DFT results

Within r²SCAN, Ni2Al3 (P-3m1, trigonal) (D5₁₃ structure, uniaxial tension along [2-1-10], all other stress components relaxed) is found to have a true tensile stress at 1% strain of 2.34 GPa, a true tensile stress at 2.5% strain of 5.73 GPa, a true tensile stress at 5% strain of 11.0 GPa, a true tensile stress at 7.5% strain of 15.6 GPa, a true tensile stress at 10% strain of 19.4 GPa and a true tensile stress at 12.5% strain of 22.4 GPa.
Within r²SCAN, an ordered substitutional alloy with Mg occupying 1/16 of the W sites in W (Im-3m, cubic) (neutral W15Mg supercell, space group Pm-3m, uniaxial tension along [100], transverse stresses relaxed) is found to have a true tensile stress at 15% strain of 27.9 GPa, a true tensile stress at 17.5% strain of 27.5 GPa and a true tensile stress at 20% strain of 25.9 GPa.
V (Im-3m, cubic) (under [111] uniaxial tensile stress) was studied in RPBE, where its true tensile stress at 15% strain equals 13.2 GPa, its true tensile stress at 17.5% strain equals 16.3 GPa, its true tensile stress at 20% strain equals 19.3 GPa, its true tensile stress at 22.5% strain equals 21.9 GPa and its true tensile stress at 25% strain equals 24.3 GPa.
TaAl3 (I4/mmm, tetragonal) (D0_22, constant P = 8 GPa, tension ∥ [001], other stress components relaxed, stress and strain relative to the hydrostatically compressed cell) was studied in GGA-PBEsol (remark: past the first instability in r2SCAN), where its true tensile stress at 17.5% strain equals 36.1 GPa, its true tensile stress at 20% strain equals 38.1 GPa, its true tensile stress at 22.5% strain equals 39.4 GPa, its true tensile stress at 25% strain equals 40.1 GPa, its true tensile stress at 27.5% strain equals 40.3 GPa and its true tensile stress at 30% strain equals 40.2 GPa.
Within RPBE, Re (P63/mmc, hexagonal) (under [2-1-10] uniaxial tensile stress) (remark: in r2SCAN the structure is unstable, or nearly so, even before it's strained) is found to have a true tensile stress at 1% strain of 4.24 GPa, a true tensile stress at 2.5% strain of 9.75 GPa, a true tensile stress at 5% strain of 15.0 GPa, a true tensile stress at 7.5% strain of 17.9 GPa, a true tensile stress at 8.8% strain of 19.1 GPa and a true tensile stress at 9.4% strain of 19.4 GPa.
NiGe (Pnma) (MnP-type structure, axes b < a < c, in tension along [100], other stresses relaxed) was studied in GGA-PBEsol, where its true tensile stress at 1% strain equals 1.28 GPa, its true tensile stress at 2.5% strain equals 2.24 GPa, its true tensile stress at 5% strain equals 4.13 GPa, its true tensile stress at 7.5% strain equals 5.55 GPa, its true tensile stress at 10% strain equals 6.33 GPa and its true tensile stress at 12.5% strain equals 7.63 GPa.
Within r²SCAN, WC (P-6m2) (WC-type structure, under a constant hydrostatic pressure of 4 GPa, in tension along [0001], other stresses relaxed, stress and strain counted from the hydrostatic state) (remark: past the first instability in r2SCAN) is found to have a true tensile stress at 15% strain of 96.3 GPa, a true tensile stress at 17.5% strain of 104.4 GPa, a true tensile stress at 20% strain of 110.0 GPa, a true tensile stress at 22.5% strain of 113.3 GPa, a true tensile stress at 25% strain of 114.9 GPa and a true tensile stress at 27.5% strain of 115.5 GPa.
KTaO3 (Pm-3m, cubic) (cubic perovskite structure, stretched along [100] with the remaining stresses relaxed to zero) was studied in GGA-PBEsol (remark: past the first instability in r2SCAN), where its true tensile stress at 1% strain equals 4.09 GPa, its true tensile stress at 2.5% strain equals 9.48 GPa, its true tensile stress at 5% strain equals 16.7 GPa, its true tensile stress at 7.5% strain equals 22.1 GPa, its true tensile stress at 10% strain equals 26.1 GPa and its true tensile stress at 12.5% strain equals 28.9 GPa.
Within GGA-PBEsol, an ordered substitutional alloy with Al occupying 1/8 of the Ti sites in TiN (Fm-3m, cubic) (neutral Ti7AlN8 cell of symmetry Fm-3m, in tension along [100], other stresses relaxed) is found to have a true tensile stress at 1% strain of 5.44 GPa, a true tensile stress at 2.5% strain of 12.3 GPa, a true tensile stress at 5% strain of 21.3 GPa, a true tensile stress at 7.5% strain of 27.7 GPa, a true tensile stress at 10% strain of 32.1 GPa and a true tensile stress at 12.5% strain of 34.1 GPa.
Within RPBE, PtAl2 (Fm-3m) (fluorite-type structure, under a constant hydrostatic tension of 2 GPa, in tension along [100], other stresses relaxed, stress and strain counted from the hydrostatic state) (remark: past the first instability in r2SCAN) is found to have a true tensile stress at 40% strain of 27.7 GPa, a true tensile stress at 42.5% strain of 28.7 GPa, a true tensile stress at 45% strain of 29.4 GPa, a true tensile stress at 47.5% strain of 29.9 GPa, a true tensile stress at 50% strain of 30.2 GPa and a true tensile stress at 52.5% strain of 30.2 GPa.
Within GGA-PBEsol, Rh (Fm-3m, cubic) ([111] tensile test at a constant confining pressure of 4 GPa, other stresses relaxed, stress and strain measured from the hydrostatically compressed state) is found to have a true tensile stress at 1% strain of 5.29 GPa, a true tensile stress at 2.5% strain of 12.5 GPa, a true tensile stress at 5% strain of 22.7 GPa and a true tensile stress at 7.5% strain of 30.8 GPa.
Within RPBE, Ni3Si (Pm-3m, cubic) (L12, pulled along [100], free to relax laterally and in shear) (remark: past the first instability in r2SCAN) is found to have a true tensile stress at 20% strain of 32.4 GPa, a true tensile stress at 22.5% strain of 33.9 GPa, a true tensile stress at 25% strain of 35.0 GPa, a true tensile stress at 27.5% strain of 35.5 GPa, a true tensile stress at 30% strain of 35.7 GPa and a true tensile stress at 32.5% strain of 35.5 GPa.
AlAs (F-43m, cubic) (under [211] uniaxial tensile stress) was studied in r²SCAN, where its true tensile stress at 15% strain equals 14.4 GPa, its true tensile stress at 17.5% strain equals 15.4 GPa, its true tensile stress at 20% strain equals 15.7 GPa and its true tensile stress at 22.5% strain equals 15.2 GPa.
Co (P63/mmc, hexagonal) (under [10-10] uniaxial tensile stress) was studied in r²SCAN (remark: past the first instability in PBEsol), where its true tensile stress at 27.5% strain equals 22.5 GPa.
Within rev-vdW-DF2, P (Cmce) (black-phosphorus-type structure, axes a < c < b, in tension along [010], other stresses relaxed) (remark: past the first instability in r2SCAN+rVV10) is found to have a true tensile stress at 7.5% strain of 2.26 GPa, a true tensile stress at 8.8% strain of 2.40 GPa, a true tensile stress at 10% strain of 2.47 GPa, a true tensile stress at 11.2% strain of 2.49 GPa, a true tensile stress at 12.5% strain of 2.47 GPa and a true tensile stress at 15% strain of 2.43 GPa.
Si2N2O (Cmc21, orthorhombic) (sinoite, cell setting a > b > c, stretched along [010] with the remaining stresses relaxed) was studied in GGA-PBEsol, where its true tensile stress at 30% strain equals 49.5 GPa and its true tensile stress at 32.5% strain equals 49.3 GPa.
TaN (P-62m, hexagonal) (ε-phase, tensile loading axis [10-10], lateral and shear stresses relaxed) was studied in r²SCAN, where its true tensile stress at 15% strain equals 47.2 GPa, its true tensile stress at 17.5% strain equals 50.6 GPa, its true tensile stress at 20% strain equals 52.1 GPa, its true tensile stress at 22.5% strain equals 51.8 GPa and its true tensile stress at 25% strain equals 42.5 GPa.
Within r²SCAN, BP (F-43m) (in tension along [100], other stresses relaxed) (remark: past the first instability in r2SCAN) is found to have a true tensile stress at 30% strain of 70.8 GPa, a true tensile stress at 32.5% strain of 72.0 GPa, a true tensile stress at 35% strain of 72.5 GPa, a true tensile stress at 37.5% strain of 72.0 GPa and a true tensile stress at 40% strain of 70.8 GPa.
Within RPBE, SiO2 (P42/mnm, tetragonal) (rutile structure, uniaxial tensile stress along [110]) (remark: past the first instability in r2SCAN) is found to have a true tensile stress at 5% strain of 17.0 GPa, a true tensile stress at 7.5% strain of 21.3 GPa, a true tensile stress at 10% strain of 23.7 GPa, a true tensile stress at 11.2% strain of 24.5 GPa, a true tensile stress at 12.5% strain of 24.8 GPa and a true tensile stress at 15% strain of 24.5 GPa.
InAs (F-43m) (in tension along [210], other stresses relaxed) was studied in RPBE, where its true tensile stress at 15% strain equals 6.83 GPa, its true tensile stress at 17.5% strain equals 7.47 GPa, its true tensile stress at 20% strain equals 7.94 GPa, its true tensile stress at 22.5% strain equals 8.25 GPa, its true tensile stress at 25% strain equals 8.43 GPa and its true tensile stress at 27.5% strain equals 8.50 GPa.
IrSi (Pnma, orthorhombic) (MnP-type, b < a < c, uniaxial tension along [100], all other stress components relaxed) was studied in RPBE, where its true tensile stress at 1% strain equals 3.23 GPa, its true tensile stress at 2.5% strain equals 7.82 GPa, its true tensile stress at 3.8% strain equals 11.2 GPa, its true tensile stress at 4.4% strain equals 12.7 GPa, its true tensile stress at 5% strain equals 14.1 GPa and its true tensile stress at 5.6% strain equals 14.3 GPa.
Within r²SCAN, ZnTe (F-43m, cubic) (under [110] uniaxial tensile stress) is found to have a true tensile stress at 1% strain of 0.68 GPa, a true tensile stress at 2.5% strain of 1.60 GPa, a true tensile stress at 5% strain of 2.99 GPa, a true tensile stress at 7.5% strain of 4.18 GPa, a true tensile stress at 10% strain of 5.19 GPa and a true tensile stress at 12.5% strain of 5.96 GPa.
Within r²SCAN, RuSi (Pm-3m, cubic) (under [221] uniaxial tensile stress) (remark: past the first instability in r2SCAN) is found to have a true tensile stress at 7.5% strain of 15.1 GPa, a true tensile stress at 10% strain of 18.5 GPa, a true tensile stress at 12.5% strain of 20.6 GPa, a true tensile stress at 15% strain of 21.9 GPa, a true tensile stress at 17.5% strain of 22.5 GPa and a true tensile stress at 20% strain of 22.7 GPa.
ZnO (P63mc, hexagonal) (wurtzite, uniaxial strain perpendicular to the (10-10) plane, in-plane lattice parameters fixed) was studied in r²SCAN, where its true tensile stress at 1.2% strain equals 2.50 GPa, its true tensile stress at 3% strain equals 6.15 GPa, its true tensile stress at 6% strain equals 11.9 GPa, its true tensile stress at 9% strain equals 17.2 GPa, its true tensile stress at 12% strain equals 21.8 GPa and its true tensile stress at 15% strain equals 25.1 GPa.